- B1 SrO, at the r²SCAN equilibrium geometry: evGW0 calculated bandgap 5.89 eV [expt.: band gap = 5.8 eV]
- alpha-Zn3P2 (space group P42/nmc), on the r2SCAN structure: CAM-B3LYP calculated bandgap 3.48 eV [expt.: band gap = 1.5 eV (tetragonal, direct)]
- Pb<sub>2</sub>KCl<sub>5</sub> (space group No. 14), at the r2SCAN+rVV10 geometry: B3LYP calculated bandgap 5.00 eV [expt.: band gap = 4.79 eV (monoclinic)]
- Na<sub>3</sub>Li(SO<sub>4</sub>)<sub>2</sub>·6H<sub>2</sub>O (space group No. 161): rVV10 calculated bandgap 4.93 eV